Computed values

DFT (PBEsol) gives AgHg$_2$InTe$_4$ in I$\bar{4}$2m a G$_{Hill}$ of 14.32 GPa, a Hill Young's modulus E$_H$ of 38.70 GPa, an elastic stiffness coefficient c$_{11}$ of 54.56 GPa, an elastic stiffness coefficient c$_{12}$ of 37.72 GPa, an elastic stiffness coefficient c$_{13}$ of 37.77 GPa and an elastic stiffness coefficient c$_{33}$ of 54.19 GPa. PET-OMAD-S (machine-learned potential) predicts that AgC$_4$InN$_2$P$_2$ in Cmm2 has a G$_{Hill}$ of 1.37 GPa, a Hill Young's modulus E$_H$ of 4.04 GPa, a VRH Poisson's ratio of 0.474, a polycrystalline longitudinal sound velocity of 3.766 km s⁻¹, an aggregate shear-wave velocity V$_S$ of 0.829 km s⁻¹ and a θ$_D$^el of 90.75 K. DFT (PBEsol) gives NbO$_5$V in P4/nmm a G$_{Hill}$ of 46.73 GPa, a Hill Young's modulus E$_H$ of 120.2 GPa, an elastic stiffness coefficient c$_{11}$ of 229.4 GPa, an elastic stiffness coefficient c$_{12}$ of 61.97 GPa and an elastic stiffness coefficient c$_{13}$ of 52.96 GPa. PET-OMAD-S (machine-learned potential) gives Pd$_2$Si$_2$Zr in I4/mmm a G$_{Hill}$ of 59.61 GPa, a Hill Young's modulus E$_H$ of 159.9 GPa, an elastic stiffness coefficient c$_{11}$ of 212.6 GPa, an elastic stiffness coefficient c$_{12}$ of 133.0 GPa, an elastic stiffness coefficient c$_{13}$ of 137.9 GPa and an elastic stiffness coefficient c$_{33}$ of 278.0 GPa. DFT (PBEsol) predicts that BaBi$_2$Mg$_2$ in I4/mmm has a G$_{Hill}$ of 15.29 GPa, a Hill Young's modulus E$_H$ of 39.92 GPa, an elastic stiffness coefficient c$_{11}$ of 68.65 GPa, an elastic stiffness coefficient c$_{12}$ of 15.36 GPa, an elastic stiffness coefficient c$_{13}$ of 23.25 GPa and an elastic stiffness coefficient c$_{33}$ of 48.47 GPa. MACE-MPA-0 (machine-learned potential) predicts that MgCd2ZnO4 in Imma has a G$_{Hill}$ of 53.31 GPa, a Hill Young's modulus E$_H$ of 141.8 GPa, a VRH Poisson's ratio of 0.330, a polycrystalline longitudinal sound velocity of 5.597 km s⁻¹, an aggregate shear-wave velocity V$_S$ of 2.820 km s⁻¹ and a θ$_D$^el of 414.4 K. PET-OMat-S (machine-learned potential) gives BaInPdSn in R3m a G$_{Hill}$ of 17.92 GPa, a Hill Young's modulus E$_H$ of 47.23 GPa, an elastic stiffness coefficient c$_{11}$ of 75.65 GPa, an elastic stiffness coefficient c$_{12}$ of 40.48 GPa, an elastic stiffness coefficient c$_{13}$ of 29.87 GPa and an elastic stiffness coefficient c$_{33}$ of 50.32 GPa. PET-OMAD-S (machine-learned potential) gives Ge$_2$HfO$_8$Ti in Cmm2 a G$_{Hill}$ of 111.8 GPa, a Hill Young's modulus E$_H$ of 286.4 GPa, a VRH Poisson's ratio of 0.281, a polycrystalline longitudinal sound velocity of 7.422 km s⁻¹, an aggregate shear-wave velocity V$_S$ of 4.097 km s⁻¹ and a θ$_D$^el of 623.1 K. PET-OMat-S (machine-learned potential) predicts that Ba$_6$Ge$_3$Pb$_2$Sn in C2 has a G$_{Hill}$ of 14.48 GPa, a Hill Young's modulus E$_H$ of 36.74 GPa, a highest Γ-point phonon frequency of the simulation cell of 146.6 cm⁻¹, a mixing energy relative to Ba$_2$SnGe and Ba$_2$PbGe in the Amm2 structure of 0.226 meV atom⁻¹, a VRH Poisson's ratio of 0.268 and a polycrystalline longitudinal sound velocity of 2.836 km s⁻¹. PET-OMAD-S (machine-learned potential) predicts that AsCdK$_4$P in R3m has a G$_{Hill}$ of 7.58 GPa, a Hill Young's modulus E$_H$ of 19.61 GPa, a highest Γ-point phonon frequency of the simulation cell of 333.4 cm⁻¹, a mixing energy relative to K$_4$CdAs$_2$ and K$_4$CdP$_2$ in the R$\bar{3}$m structure of 0.924 meV atom⁻¹, a VRH Poisson's ratio of 0.294 and a polycrystalline longitudinal sound velocity of 3.252 km s⁻¹. PET-MAD-S 1.6 (machine-learned potential) gives GaAl3Sb3As in Pmm2 a G$_{Hill}$ of 30.34 GPa, a Hill Young's modulus E$_H$ of 76.62 GPa, a highest Γ-point phonon frequency of the simulation cell of 344.6 cm⁻¹, a mixing energy relative to GaAl$_3$As$_4$ and GaAl$_3$Sb$_4$ in the Pmm2 structure of 28.69 meV atom⁻¹, a VRH Poisson's ratio of 0.263 and an empirically predicted hardness H$_V$ of 4.582 GPa. SevenNet-l3i5 (machine-learned potential) predicts that I$_6$In$_2$K$_3$Tl in Cm has a G$_{Hill}$ of 4.10 GPa, a Hill Young's modulus E$_H$ of 11.09 GPa, a highest Γ-point phonon frequency of the simulation cell of 109.4 cm⁻¹, a mixing energy relative to KTlI$_2$ and KInI$_2$ in the R3m structure of -0.698 meV atom⁻¹, a VRH Poisson's ratio of 0.353 and a polycrystalline longitudinal sound velocity of 2.131 km s⁻¹. PET-MAD-S 1.6 (machine-learned potential) predicts that H$_4$PdPtRb$_4$ in Cmmm has a G$_{Hill}$ of 10.48 GPa, a Hill Young's modulus E$_H$ of 26.34 GPa, a VRH Poisson's ratio of 0.257, a polycrystalline longitudinal sound velocity of 2.617 km s⁻¹, an aggregate shear-wave velocity V$_S$ of 1.497 km s⁻¹ and a θ$_D$^el of 174.2 K. PET-MAD-S 1.6 (machine-learned potential) predicts that AlIn$_3$PSb$_3$ in Amm2 has a G$_{Hill}$ of 22.20 GPa, a Hill Young's modulus E$_H$ of 57.77 GPa, a VRH Poisson's ratio of 0.301, an empirically predicted hardness H$_V$ of 3.353 GPa, a polycrystalline longitudinal sound velocity of 3.903 km s⁻¹ and an aggregate shear-wave velocity V$_S$ of 2.082 km s⁻¹. MACE-MPA-0 (machine-learned potential) predicts that As$_2$La$_3$P in P$\bar{3}$m1 has a G$_{Hill}$ of 43.58 GPa, a Hill Young's modulus E$_H$ of 106.5 GPa, an elastic stiffness coefficient c$_{11}$ of 119.1 GPa, an elastic stiffness coefficient c$_{12}$ of 31.94 GPa, an elastic stiffness coefficient c$_{13}$ of 40.89 GPa and an elastic stiffness coefficient c$_{33}$ of 108.6 GPa. DFT (PBEsol) predicts that Co$_3$Ge$_2$Mn$_3$SiZr$_3$ in Imm2 has a G$_{Hill}$ of 93.39 GPa, a Hill Young's modulus E$_H$ of 243.0 GPa, a highest Γ-point phonon frequency of the simulation cell of 318.6 cm⁻¹, a mixing energy relative to ZrMnCoGe and ZrMnCoSi in the F$\bar{4}$3m structure of -0.438 meV atom⁻¹, a VRH Poisson's ratio of 0.301 and a polycrystalline longitudinal sound velocity of 6.274 km s⁻¹. DFT (PBEsol) predicts that CuAgCdSnS4 in I-4 has a G$_{Hill}$ of 20.23 GPa, a Hill Young's modulus E$_H$ of 55.24 GPa, a highest Γ-point phonon frequency of the simulation cell of 329.7 cm⁻¹, a mixing energy relative to Cu$_2$CdSnS$_4$ and Ag$_2$CdSnS$_4$ in the I$\bar{4}$2m structure of -2.516 meV atom⁻¹, a VRH Poisson's ratio of 0.365 and a polycrystalline longitudinal sound velocity of 4.380 km s⁻¹. HSE06 hybrid DFT predicts that K3ZnF6 in P-1 has a G$_{Hill}$ of 12.45 GPa, a Hill Young's modulus E$_H$ of 33.35 GPa, a VRH Poisson's ratio of 0.340, a polycrystalline longitudinal sound velocity of 4.180 km s⁻¹, an aggregate shear-wave velocity V$_S$ of 2.059 km s⁻¹ and a θ$_D$^el of 268.9 K. DFT (PBEsol) gives S$_2$SeY$_2$ in Immm a G$_{Hill}$ of 26.14 GPa, a Hill Young's modulus E$_H$ of 67.55 GPa, a VRH Poisson's ratio of 0.292, a polycrystalline longitudinal sound velocity of 4.719 km s⁻¹ and an aggregate shear-wave velocity V$_S$ of 2.558 km s⁻¹. MACE-MPA-0 (machine-learned potential) predicts that TaTi2Ni6Al3 in Immm has a G$_{Hill}$ of 52.39 GPa, a Hill Young's modulus E$_H$ of 142.3 GPa, a highest Γ-point phonon frequency of the simulation cell of 301.5 cm⁻¹, a mixing energy relative to TiNi$_2$Al and TaNi$_2$Al in the Fm$\bar{3}$m structure of 0.965 meV atom⁻¹, a VRH Poisson's ratio of 0.358 and a polycrystalline longitudinal sound velocity of 5.578 km s⁻¹. SevenNet-0 (machine-learned potential) predicts that BaCuIn$_3$ in Pm$\bar{3}$m has a G$_{Hill}$ of 10.02 GPa, a Hill Young's modulus E$_H$ of 27.72 GPa, an elastic stiffness coefficient c$_{11}$ of 57.93 GPa, an elastic stiffness coefficient c$_{12}$ of 30.22 GPa, an elastic stiffness coefficient c$_{44}$ of 8.05 GPa and a VRH Poisson's ratio of 0.383. DFT (PBEsol) predicts that InNa$_2$O$_4$Y in P2/m has a G$_{Hill}$ of 55.08 GPa, a Hill Young's modulus E$_H$ of 137.6 GPa, a VRH Poisson's ratio of 0.249, a polycrystalline longitudinal sound velocity of 5.749 km s⁻¹ and an aggregate shear-wave velocity V$_S$ of 3.322 km s⁻¹. PET-OMat-S (machine-learned potential) gives Al$_{10}$MoW in P312 a G$_{Hill}$ of 100.8 GPa, a Hill Young's modulus E$_H$ of 244.8 GPa, an elastic stiffness coefficient c$_{11}$ of 258.3 GPa, an elastic stiffness coefficient c$_{12}$ of 73.92 GPa, an elastic stiffness coefficient c$_{13}$ of 81.71 GPa and an elastic stiffness coefficient c$_{33}$ of 296.6 GPa. DFT (PBEsol) predicts that Ba2PSbO6 in Fm-3m has a G$_{Hill}$ of 73.92 GPa, a Hill Young's modulus E$_H$ of 191.0 GPa, a VRH Poisson's ratio of 0.292, a polycrystalline longitudinal sound velocity of 6.137 km s⁻¹ and an aggregate shear-wave velocity V$_S$ of 3.326 km s⁻¹. PET-OMat-S (machine-learned potential) gives Na2YKI5Br in P1 a G$_{Hill}$ of 3.94 GPa, a Hill Young's modulus E$_H$ of 10.22 GPa, a VRH Poisson's ratio of 0.296, a polycrystalline longitudinal sound velocity of 1.993 km s⁻¹, an aggregate shear-wave velocity V$_S$ of 1.072 km s⁻¹ and a θ$_D$^el of 101.7 K. EAM (force field) predicts that Ag$_2$Cu$_3$Ni in P$\bar{3}$m1 has a G$_{Hill}$ of 30.87 GPa, a Hill Young's modulus E$_H$ of 85.02 GPa, an elastic stiffness coefficient c$_{11}$ of 161.6 GPa, an elastic stiffness coefficient c$_{12}$ of 89.28 GPa, an elastic stiffness coefficient c$_{13}$ of 84.25 GPa and an elastic stiffness coefficient c$_{33}$ of 200.9 GPa. SevenNet-0 (machine-learned potential) predicts that Al$_3$CoCuNi in P3m1 has a G$_{Hill}$ of 28.10 GPa, a Hill Young's modulus E$_H$ of 79.43 GPa, an elastic stiffness coefficient c$_{11}$ of 206.8 GPa, an elastic stiffness coefficient c$_{12}$ of 131.1 GPa, an elastic stiffness coefficient c$_{13}$ of 115.3 GPa and an elastic stiffness coefficient c$_{33}$ of 235.4 GPa. SevenNet-0 (machine-learned potential) predicts that CrRh$_4$ in I4/m has a G$_{Hill}$ of 37.87 GPa, a Hill Young's modulus E$_H$ of 107.7 GPa, an elastic stiffness coefficient c$_{11}$ of 267.1 GPa, an elastic stiffness coefficient c$_{12}$ of 202.1 GPa, an elastic stiffness coefficient c$_{13}$ of 220.4 GPa and an elastic stiffness coefficient c$_{33}$ of 236.9 GPa. MACE-MPA-0 (machine-learned potential) gives Cd$_2$CuTi$_6$ in Fmmm a G$_{Hill}$ of 37.67 GPa, a Hill Young's modulus E$_H$ of 101.1 GPa, a highest Γ-point phonon frequency of the simulation cell of 261.9 cm⁻¹, a VRH Poisson's ratio of 0.342, a polycrystalline longitudinal sound velocity of 5.051 km s⁻¹ and an aggregate shear-wave velocity V$_S$ of 2.478 km s⁻¹. PET-OMat-S (machine-learned potential) gives CaLa$_2$Mg in Pmm2 a G$_{Hill}$ of 12.83 GPa, a Hill Young's modulus E$_H$ of 32.51 GPa, a VRH Poisson's ratio of 0.267, a polycrystalline longitudinal sound velocity of 3.115 km s⁻¹, an aggregate shear-wave velocity V$_S$ of 1.756 km s⁻¹ and a θ$_D$^el of 179.2 K. r2SCAN meta-GGA gives α-cristobalite gallium(III) phosphate a G$_{Hill}$ of 24.66 GPa, a Hill Young's modulus E$_H$ of 49.68 GPa, a VRH Poisson's ratio of 0.007, a polycrystalline longitudinal sound velocity of 3.903 km s⁻¹ and an aggregate shear-wave velocity V$_S$ of 2.750 km s⁻¹. MACE-MPA-0 (machine-learned potential) gives Mg$_2$S$_3$Sr in P$\bar{3}$m1 a G$_{Hill}$ of 38.66 GPa, a Hill Young's modulus E$_H$ of 96.35 GPa, an elastic stiffness coefficient c$_{11}$ of 109.9 GPa, an elastic stiffness coefficient c$_{12}$ of 41.81 GPa, an elastic stiffness coefficient c$_{13}$ of 36.07 GPa and an elastic stiffness coefficient c$_{33}$ of 121.9 GPa.